crystal	space group	case	functional	remark	substitutional energy [eV]
β-Ga₂Se₃	Cc	Bi_Se defect (site 2 of 3), 1 in 30	DFT-PBEsol	-	1.8
orthorhombic TiWCoPt	Pmmm	Sc_Ti defect, 1 in 8	SevenNet-0 (machine-learned potential)	doubtful: it relaxed to a cell whose proportions differ from the given one's by over 8%	0.3
tetragonal Zr₂InGa₂	P4/mbm	Pb_Ga defect, 1 in 12	DFT-PBEsol	-	1.9
cubic Sr₂CoNbO₆	Fm3̄m	Cl_O defect, 1 in 24	DFT-PBEsol	doubtful	3.6